First-principles data

intermetallic SrPt2In3(110) [Cmcm, no. 63], 13.5 Å thick film by hybrid DFT (HSE06) → theoretical band gap 0.00 eV
beryllium cadmium selenide BeCdSe2 [I-42d, no. 122], (110) surface, 6.0 Å thick film by hybrid DFT (HSE06) → theoretical band gap 3.18 eV
intermetallic Ag4Cu [R-3m, no. 166] by HSE12s → theoretical band gap 0.00 eV
calcium scandium osmium oxide Ca2ScOsO6 [P2_1/c, no. 14], (010) surface, 11.2 Å thick film by HISS (remark: not the ground state) → theoretical band gap 2.94 eV
CsCl-type ScCo(110), 6.5 Å thick film by hybrid DFT (HSE06) → theoretical band gap 0.00 eV [lab value: bulk ScCo (CsCl type, Pm-3m): band gap = 0 eV (a metal, no gap)]
intermetallic MoPt4(100) [I4/m, no. 87], 15.5 Å thick film by DFT (r2SCAN) → theoretical band gap 0.00 eV
intermetallic IrRh2Pt(110) [P4/mmm, no. 123], 3.8 Å thick film by DFT (LDA) → theoretical band gap 0.00 eV
PdAl, (110) film, about 10 Å thick, with Ga for the outermost Al by hybrid DFT (HSE06) → theoretical band gap 0.00 eV